First-principles data

TaRhAu in I4mm, #107, -3.6% biaxial strain in the (001) plane, other dimensions held; r²SCAN; electronic DOS in a window of about ±0.2 eV centered on the Fermi energy: 0.532 states/eV per atom; mean Fermi speed: 4.111 10⁵ m/s; ΔE vs. the undeformed cell: 78.56 meV/atom; average of the two in-plane principal stresses (tension taken as positive): -23.23 GPa
dizirconium silicide (Zr2Si) in I4/mcm, #140, +1.5% uniaxial strain along [001], other dimensions held; rMS-RPBEl; electronic DOS in a window of about ±0.2 eV centered on the Fermi energy: 0.564 states/eV per atom; ΔE vs. the undeformed cell: 3.235 meV/atom; uniaxial stress (tension positive): 3.448 GPa